First-principles data

shorted capacitor of wurtzite Al0.67Sc0.33N (0001) on Mo(110) and under Ti-ended TiN(111), 8 cation planes thick, ordered alloy with zigzag chains of the rarer cation, bcc Mo and rock-salt TiN strained to fit the film, abrupt single-domain model, at the bottom electrode by TASK on r²SCAN+rVV10 geometries (remark: the same calculation in r2SCAN+rVV10 missed its lab check; the top electrode is strained by up to 5.6%; includes any change in the interface's bonding) -> change in the interfacial barrier E_C − E_F on ferroelectric switching (P away from minus toward the electrode) -0.35 eV
the reaction CH3CHC* → CH2CHC* + H* on Al-terminated D023-ZrAl3(110) by harmonic transition-state theory on optB88-vdW//rev-vdW-DF2 (remark: the same calculation in rev-vdW-DF2 missed its lab check on barriers) -> log10 k_f(200 °C) in s⁻¹ 1.1, log10 k_f(300 °C) in s⁻¹ 3.2, log10 k_f(400 °C) in s⁻¹ 4.6, base-10 logarithm of the per-site reverse rate constant in s⁻¹ at 300 °C and unit coverages 3.5
ZnO (P63mc), wurtzite structure, under a constant hydrostatic pressure of 8 GPa, in tension along [0001], other stresses relaxed, stress and strain counted from the hydrostatic state by r2SCAN -> volume change at 15% tensile strain 3.9 %, volume change at 17.5% tensile strain 5.0 %, volume change at 20% tensile strain 6.6 %, volume change at 22.5% tensile strain 9.0 %, volume change at 23.8% tensile strain 10.8 %, volume change at 25% tensile strain 15.6 %
wurtzite BeO (P63mc), Ge migration by the interstitial mechanism, path: the lowest for long-range travel within one plane, charge 0 by HSE06 (remark: a rival form or path lies close; not checked against measurements) -> pressure derivative of the migration barrier, dE_m/dP 3.6 Å^3, rate of change of the diffusion barrier with equibiaxial tensile strain in the (001) plane -312 meV/%, smallest signed change in migration barrier per unit tensile strain over all orientations, uniaxial stress along [100] -145 meV/%, max. dE_m/dε over orientations (uniaxial stress ∥ [100], tensile ε > 0) -103 meV/%
HZO (Pc, no. 7), S_O defect, O position, neighbour shell 2 Hf + 1 Zr averaging 2.11 Å, spin moment 1 μB at q = +3, 0 μB at q = +2, metastable at q = +3 by HISS (remark: one charge is never the lowest (negative U); the host also self-traps holes; such barriers missed their lab check, and real ones can be far lower) -> classical barrier to hole trapping by the defect in charge state +2, from configuration-coordinate curves 0.01 eV, activation barrier for capture of a hole at charge +2, Marcus model 0.03 eV
ZrO2 in the tetragonal P42/nmc structure with Sr replacing 6.25% of the cations, charge-balanced by vacancies on 3.12% of the O sites, film constrained in plane to the (001) net of the polar phase, biaxially strained by -2%, own lowest-energy orientation, alloy modeled by one Zr30Sr2O62 SQS by LDA (remark: the same calculation in r2SCAN+rVV10 missed its lab check) -> relative energy with respect to the ferroelectric Pca2_1 film -39.3 meV per formula unit
reaction Rh(cod)(Cp)* → Rh(cod)* + (Cp)* on Rh(211) precovered with 7.3 CO per nm², 1.78 nm² cell, cod: 1,5-cyclooctadiene by RPBE//rev-vdW-DF2 (remark: an adsorbate's ring lies on the surface, and has nearly left its metal; the reactant is unbound in this method, so this means little) -> reaction barrier measured from the adsorbed reactant 0.52 eV
amorphous Al2O3 bearing 7.2 OH groups per square nanometer, C atom (bonded to N and 3 C) of intact adsorbed Ta(NtBu)(NEt2)3, θ = 0.45 nm⁻² by r²SCAN ΔSCF on r²SCAN+rVV10 geometries (remark: its lab check passed, but had no case like this; one small patch, and a learned potential made the glass; the surface is metastable, as it has a lower form; at best metastable, as a reacted form is lower) -> BE(C 1s) relative to E_vac of the surface prior to adsorption (single-line experimental calibration) 290.31 eV
one adsorbed Zr atom on an Ir(111) substrate by PBEsol (remark: the same calculation in r2SCAN+rVV10 missed its lab check on barriers) -> adatom migration barrier for hopping in the most favourable direction 0.405 eV
amorphous indium-gallium oxide (2:1 In:Ga), O atom (bonded to 2 In and 1 Ga at 1.91 to 2.12 Å), quenched structure 5, no defects by r²SCAN with semicore states (remark: such values missed their lab check; a learned potential made the glass) -> NQCC C_Q for ¹⁷O 3.01 MHz
hafnium on the silicon site near the interface of o-Hf0.5Zr0.5O2(100) on a-SiO2, 2.1 Å into the amorphous SiO2 from interface 2, at a site bonded to 4 O, Fermi level at the VBM of orthorhombic Hf0.5Zr0.5O2, against hcp Hf and Si by HSE06 (remark: one site in one model; includes a wider rearrangement of the stack; not converged with the cell's size; its depth differs with its charge; a hybrid's energy for a metal is a doubtful reference; not checked against measurements) -> ΔE_f, charge state +4 -7.26 eV, ΔE_f, charge state +3 -5.59 eV
non-crystalline InGaZnO4, H atom (neighbours Zn at 1.66 Å (which has 3 O), Zn at 1.81 Å (3 O); nearest O at 2.27 and 2.46 Å) at an O vacancy with one H 2.5 Å away (charge 0; as H on metal; the missing O was bonded to 2 In and 2 Zn; the metals nearest to the vacant site are In at 2.3 Å, Zn at 2.4 Å, Zn at 2.4 Å, In at 2.8 Å and Zn at 2.9 Å) by r2SCAN (remark: not checked against measurements; a learned potential made the glass; it may ionize in a larger cell; this form is never the stable one in HSE06) -> ¹H a_iso 22.7 MHz, principal value of A(¹H) with the smallest magnitude 22.2 MHz, principal value of A(¹H) with the second-largest magnitude 22.3 MHz, ¹H A-tensor principal value (largest by absolute value) 23.6 MHz
glassy TiO2, reaction Ti-O + CH3OH → Ti-OCH3 + H-O of one molecule with one Ti-O bond, reactant complex, one 1.93 Å Ti–O bond chosen for a low-energy product, attacked Ti bonded to 5 O, leaving O bonded to 2 Ti at 155° to the reacting bond by r²SCAN+rVV10 (remark: a learned potential made the glass; other bonds change too) -> r(Ti_attacked–O_leaving) 1.91 angstrom, Ti–O_mol distance at the attacked Ti 2.37 angstrom, distance between the O of the molecule and the transferred H 0.97 angstrom, O···H distance (leaving atom to transferred atom) 4.22 angstrom
monoclinic gallium(III) oxide, Be_Ga–Si_Ga complex, charge 0, at a 4-fold site of Ga, C1 symmetry, local vibrational mode: the 2nd highest of 4 by HSE06 at r²SCAN's lattice (remark: its lab check passed, but had no case like this) -> harmonic wavenumber ν̃ 883 1/cm
glassy La2Si2O7, one Ne atom, lowest-energy site in one cell, centered 2.55 Å from the nearest atom of the pristine glass, shortest contact Ne–O 2.59 Å by r²SCAN on r²SCAN+rVV10 geometries (remark: not checked against measurements; a learned potential made the glass) -> E(host + dissolved gas) − E(host) − E(free gas) 0.15 eV
amorphous multicomponent oxide with In, Ga and Zn cations in a mole ratio of 1:4:1, O atom (neighbours Zn at 1.88 Å (which has 4 O), Ga at 1.89 Å (5 O), Zn at 1.99 Å (4 O), Ga at 2.15 Å (5 O)), defect-free quenched configuration #7, spectral broadening 1 eV, measured ZnO peak used as the energy calibration standard by r²SCAN with a full core hole (remark: such values missed their lab check; a learned potential made the glass) -> X-ray absorption onset E_onset at the O K edge (0.25 Mb criterion) 532.54 eV, centroid energy of the O K-edge absorption spectrum between 528 and 548 eV 539.19 eV, O K-edge NEXAFS peak position (1st of 3) 533.8 eV, O K-edge absorption peak energy (2nd of 3 peaks) 538.3 eV, energy of the 3rd of 3 peaks in the O K-edge XAS spectrum 543.3 eV